melilite-type Ca2ZnGe2O7, (101) facet by DFT-r2SCAN -> surface energy per unit area 0.8 J/m^2
PtSnS (P213), face: (1 0 0), atoms: as cut by a search for surface states (r2SCAN) -> calculated surface bandgap E_g 0.00 eV
CaIrO3 (Cmcm, no. 63), (010) facet by DFT-r2SCAN -> r2SCAN molecular adsorption energy of H2 -0.15 eV
BiCuOSe (P4/nmm, no. 129), (102) facet by DFT-r2SCAN -> surface energy per unit area 0.5 J/m^2
InAs (P4/nmm, no. 129) by r2SCAN+rVV10 -> E_exfol 32.3 meV/Å^2, exfoliation energy without dispersion correction 15.67 meV/Å^2
sulvanite Cu3TaS4, (100) facet by RPBE -> RPBE-calculated hydrogen adsorption energy ΔE_H* 0.68 eV
Hf3Mn8Al (P3m1) by DFT-r2SCAN -> V/N 15 Å³ per atom
MgBeSi2N4 (I-4) by DFT-r2SCAN -> r2SCAN electronic dielectric constant 4.26
La3Pd3Cu2 (P-62m, no. 189), neutral palladium vacancy (V_Pd), at the Pd-rich extreme by DFT-r2SCAN -> defect formation enthalpy ΔH_f 1.7 eV
hexagonal WSi2, (0001) facet by r2SCAN+rVV10 -> work function φ 4.3 eV; vs lab value: WSi2 (I4/mmm): work function = 4.7 eV (300 K)
Mg31PtC48 (Cm, no. 8) by DFT-r2SCAN -> bulk modulus 112 GPa
SrZrN2 (R-3m, no. 166) by DD-r2SCANH with spin-orbit coupling -> calculated bandgap energy 1.2 eV